Calculated properties

According to r²SCAN, the recoil ejection of Br from the surface of H/Si(111) (initially one H atop each surface Si) with 5.2 × 10¹⁴ cm⁻² of the H replaced by Br (topmost Br, bonded to 1 surface Si atom, initial velocity along the outward normal, 1.15 nm² supercell, T = 0 K) (remark: this method missed its lab check on differences between elements' cohesive energies) has an energy cost of removing a neutral bromine atom with all atomic positions fixed of 3.55 eV.